First-principles data

Within r²SCAN with half a core hole, an O atom (neighbours Ga at 1.83 Å (which has 4 O), Zn at 2.07 Å (4 O), Zn at 2.07 Å (3 O), In at 2.14 Å (6 O); 3.06 Å from the defect) at an O vacancy (charge +2; the missing O was bonded to 1 In, 1 Ga and 1 Zn; nearest metals Zn at 2.1 Å, In at 2.5 Å, Ga at 3.0 Å, Ga at 3.1 Å and Ga at 3.5 Å) in amorphous InGaZnO4 cooled from the melt at 270 K/ps (1 eV broadening, energies calibrated against the measured ZnO peak) (remark: not checked against measurements; a learned potential made the glass) is found to have an absolute height of the 1st of 3 peaks in the oxygen K-edge absorption spectrum of 1.01 Mb, an O K-edge absorption cross section at the 2nd of 3 peaks of 1.33 Mb and a photoabsorption cross-section σ at the 3rd of 3 O K-edge peaks of 0.86 Mb.